formula; symmetry; theory; shortest Ge–O bond length [angstrom]; shortest Mg–O bond length [angstrom]; shortest Ni–O bond length [angstrom]
Ge2 Mg1 Ni1 O6; C2/c; r2SCAN+U; 1.71; 2.02; 2.04